| Formula | Space group | System | Theory | Calculated band gap [eV] |
|---|---|---|---|---|
| AgSb2Br12 | P-1, No. 2 | +2.4% biaxial strain in the (001) plane, other dimensions held | HSE06+D3(BJ) | 0.00 |
| PdNiInBi | P4mm, No. 99 | - | M06-SX | 0.00 |